DFT results

Ag [Fm-3m], Mn migration by the vacancy mechanism, path: the lowest for long-range travel, on Ag's site, paired with a vacancy of Ag by RPBE => migration energy 0.56 eV
polar orthorhombic (Pca21) HfO2 with Ba on 3.12% of the cation sites and Nb on 6.25% of the cation sites, stress-free, one quasi-random Hf29Nb2BaO64 cell, lowest unconstrained path found for polarization reversal in 32 formula units by r2SCAN+rVV10 (remark: the saddle is unconfirmed) => V‡ per cation site 33.87 Å3, computed band gap Eg (at the transition state) 3.54 eV
O₂Si-back-bonded Si dangling bond near the SiO2/Si(001) interface of model 2, 0.9 Å into the amorphous SiO2 from interface 1, total charge -1, reaction: Si-H → bare Si + H in a nearby bond by DFT (r2SCAN) (remark: one path at one site in one model; the bonds that change differ from those named; the same calculation in HSE06 missed its lab check) => energy of the final state relative to the neutral passivated site alone and an electron at the conduction edge of Si 2.82 eV
amorphous gallium zinc oxide with an atomic Ga:Zn ratio of 1:2, Zn atom (bonded to 4 O at 1.93 to 1.98 Å), defect-free, quenched sample 3 by r2SCAN with semicore states (remark: such values missed their lab check; a learned potential made the glass) => ⁶⁷Zn C_Q -15.9 MHz
bare (100) surface of MgO, etch step CF4(g) → CF3 (on 1 Mg and 1 O) + F (on 1 Mg), with the surface's Mg-O parted (CF4 breaking its C-F bond), 1.41 nm² cell by HSE06-D3(BJ)//r2SCAN+rVV10 (remark: not checked against measurements) => adsorption energy of the pre-reaction complex (negative if exothermic) -0.23 eV, reaction energy from separated reactants to product -0.52 eV
first TS of aqueous HCl-mediated Ta-N bond cleavage in the oxidised Ta nitride surface model cluster TaO(OH)2-NHTaO(OH)2, 3 further explicit waters, etchant at 1 mol/L, its parts already together, a path on which the metal first binds the new group; at this point: Ta-Cl forms by ωB97M-V/SMD//B3LYP-D4 => Ta-N Wiberg bond order (bond to the leaving group) 0.60, net atomic charge of the tantalum centre from intrinsic atomic orbitals 1.89 e, leaving-nitrogen IAO charge -0.95 e, WBI of the forming Ta–Cl bond 0.13
the reaction acac* + N2H4* → Hacac* + NH2NH* on Pt(111), Hacac: acetylacetone (enol), acac: acetylacetonate by harmonic transition-state theory on rev-vdW-DF2 (remark: this method missed its lab check on barriers) => log₁₀(k_−1/s⁻¹), reverse step, per site with θ = 1 for each reacting adsorbate, T = 300 °C 10.4
CdF2 (111) surface, top Cd atom (originally bonded to 7 F) carrying 2 NMe2 (the surface has 2 F fewer), 1.50 nm² cell by r2SCAN+rVV10 (remark: a state may be metastable) => Bader charge of the Cd atom 1.34 e, summed ligand Bader charge -0.94 e, outward movement of the Cd atom 0.31 angstrom, shortest Cd–surface bond length 2.40 angstrom, number of remaining Cd–surface bonds 5